DFT results

DFT (PBEsol) run on ordered Mg0.5Zn0.5GeO3 (space group Cm, no. 8) finished: mean Mg–neighbor distance (6 nearest neighbors) = 2.084 angstrom, mean Zn–neighbor distance (6 nearest neighbors) = 2.096 angstrom
DFT (PBE) run on ordered Sr2Mg0.5Zn0.5B2O6 (space group C2/m, no. 12) finished: mean Mg–neighbor distance (6 nearest neighbors) = 2.125 angstrom, mean Zn–neighbor distance (6 nearest neighbors) = 2.153 angstrom